Simulation summary

## Ca2O2Cl3 [C2/m], under uniaxial strain of -3% in the [100] direction
MACE-MPA-0 (machine-learned potential) results
remark: doubtful: it relaxed to a cell whose proportions differ from the given one's by over 8%
minimum optical phonon frequency ω_min at the Γ point (imaginary modes negative): 84.61 1/cm